Computed values

PO$_2$ (space group Pmn2$_1$) | r2SCAN+rVV10 | computed band gap: 5.17 eV
Cu2ZnSiTe4 (space group I-4) | r2SCANh | computed band gap: 1.33 eV [experimental value: Cu2ZnSiTe4 (tetragonal, I-42m): band gap 1.47 eV]
Sc$_4$Hf$_3$O$_{12}$ (space group P$\bar{1}$) | HSE06 | computed band gap: 5.99 eV
Ba$_3$Lu$_2$O$_6$ (space group R$\bar{3}$c) | DD-r2SCANH with spin-orbit coupling | computed band gap: 5.84 eV
Hf$_8$Ni$_2$Al$_9$ (space group P$\bar{6}$m2) | r²SCAN | computed band gap: 0.00 eV
NaMnCl$_3$ (space group R3c) | r2SCAN+U+rVV10 | computed band gap: 4.68 eV
KScTe$_2$ (space group R$\bar{3}$m) | HSE06 | computed band gap: 1.60 eV
Ca$_2$CuZn$_2$As$_3$ (space group P6$_3$/mmc) | DD-r2SCANH with spin-orbit coupling | computed band gap: 0.69 eV
ThPtGe (space group P63mc) | PBE | computed band gap: 0.00 eV
YPI (space group P21/c) | rVV10 | computed band gap: 0.79 eV
BaBeTiO4 (space group P-3) | HSE06 | computed band gap: 6.36 eV
LiFeSe2 (space group I-42d) | HSE06 | computed band gap: 2.19 eV